First-principles data

Q: What does GW (G0W0@PBE) give for Cs2NaNF6 (Fm-3m, cubic)?
A: The calculated E_gap is 5.43 eV.

Task: estimate the HSE06 result for Rb4ZrTiAs4 (I222, orthorhombic) (in the unit cell of Rb4ZrTiSb4).
Answer: Debye temperature from elastic wave velocities 120.8 K

Task: estimate the r2SCAN result for KYHfTiO6 (F-43m, cubic) (2 GPa).
Answer: average electron effective mass 0.54 m0

Experiment gives unstrained NbTe4 (P4/mcc) a band gap of 0 eV (metallic, no gap).
Task: estimate the HSE06 result for NbTe4 (P4/mcc, tetragonal) (under biaxial strain of -1.5% in the (100) plane).
Answer: calculated E_gap 0.00 eV